First-principles data

HSE06 on r2SCAN geometries gives 3C-SiC (F-43m) with Ga on 3.7% of the C sites (1.8×10²¹ cm⁻³) (periodic array of neutral dopants, at the undoped r2SCAN lattice, no spin-orbit coupling) (remark: not checked against measurements; one dopant per cell can't show mixed charge states) a number of mobile carriers per dopant in the bands of the host of 0.00.
DFT (r2SCAN) gives crystalline InGaZnO4 (R3m) containing 7.7×10²⁰ cm⁻³ of substitutional Y on 6.25% of the Ga positions (Ga and Zn ordered into separate layers, periodic impurities in the neutral charge state, lattice vectors from r2SCAN before doping, SOC off) (remark: not checked against measurements) a number of mobile carriers per dopant in the bands of the host of 0.00.
TASK on r2SCAN geometries predicts that Fd-3m Ge_(1−x)Si_x with x = 0.463% (2.0×10²⁰ substitutional Si atoms per cm³) (neutral dopants on a regular lattice, r2SCAN cell of the dopant-free crystal, SOC off, L valley used for the CBM) (remark: not checked against measurements) has a number of mobile carriers per dopant in the bands of the host of 0.00.
HSE06 on r2SCAN geometries gives Si (Fd-3m) with Pb on 1.56% of the Si sites (7.7×10²⁰ cm⁻³) (periodic array of neutral dopants, at the undoped r2SCAN lattice, no spin-orbit coupling) (remark: not checked against measurements) a number of mobile carriers per dopant in the bands of the host of 0.00, a calculated E_g (undoped host) of 1.142 eV and a calculated E_LUMO − E_HOMO of the doped cell over the sampled k-points of 1.063 eV.
LAK on r2SCAN geometries predicts that ZnO:Be (P63mc, [Be] = 1.2×10²¹ cm⁻³, 2.78% of Zn sites) (neutral dopants arranged periodically, fixed undoped r2SCAN cell, without spin-orbit interaction) (remark: not checked against measurements) has a number of mobile carriers per dopant in the bands of the host of 0.00.
DFT (r2SCAN) gives 4H-SiC (P63mc) with Ga on 2.08% of the C sites (1.0×10²¹ cm⁻³) (periodic array of neutral dopants, site beside 4 Si (hexagonal), at the undoped r2SCAN lattice, site symmetry 3m, no spin-orbit coupling) (remark: not checked against measurements; another form is close in energy, and other methods may prefer it; one dopant per cell can't show mixed charge states) a number of mobile carriers per dopant in the bands of the host of 0.00.
HSE06 on r2SCAN geometries predicts that monoclinic β-Ga2O3 (C2/m) with 2.78% of the O atoms replaced by Se (1.6×10²¹ cm⁻³) (periodic array of neutral dopants, site beside 3 Ga (1 of them tetrahedral), at the undoped r2SCAN lattice, no spin-orbit coupling) (remark: not checked against measurements) has a number of mobile carriers per dopant in the bands of the host of 0.00 and a calculated E_g (undoped host) of 4.149 eV.
TASK on r2SCAN geometries gives GaN:Ge (P63mc, [Ge] = 1.2×10²¹ cm⁻³, 2.78% of N sites) (neutral dopants arranged periodically, fixed undoped r2SCAN cell, without spin-orbit interaction) (remark: not checked against measurements; one dopant per cell can't show mixed charge states) a number of mobile carriers per dopant in the bands of the host of 0.00.
HSE06 on r2SCAN geometries predicts that Fd-3m Ge_(1−x)Si_x with x = 1.56% (6.8×10²⁰ substitutional Si atoms per cm³) (neutral dopants on a regular lattice, r2SCAN cell of the dopant-free crystal, SOC off, L valley used for the CBM) (remark: not checked against measurements) has a number of mobile carriers per dopant in the bands of the host of 0.00 and a calculated E_LUMO − E_HOMO of the doped cell over the sampled k-points of 0.717 eV.
DFT (r2SCAN) predicts that InP (F-43m) with C on 6.25% of the In sites (1.2×10²¹ cm⁻³) (periodic array of neutral dopants, at the undoped r2SCAN+rVV10 lattice, site symmetry 3m, no spin-orbit coupling) (remark: not checked against measurements; another form is close in energy, and other methods may prefer it; one dopant per cell can't show mixed charge states) has a number of mobile carriers per dopant in the bands of the host of 0.00.
LAK on r2SCAN geometries predicts that β-Ga2O3 (C2/m) with Mo on 2.5% of the Ga sites (9.5×10²⁰ cm⁻³) (periodic array of neutral dopants, site beside 6 O, at the undoped r2SCAN lattice, no spin-orbit coupling) (remark: not checked against measurements; one dopant per cell can't show mixed charge states) has a number of mobile carriers per dopant in the bands of the host of 0.00.
LAK on r2SCAN geometries gives ZnO:Se (P63mc, [Se] = 1.2×10²¹ cm⁻³, 2.78% of O sites) (neutral dopants arranged periodically, fixed undoped r2SCAN cell, without spin-orbit interaction) (remark: not checked against measurements) a number of mobile carriers per dopant in the bands of the host of 0.00.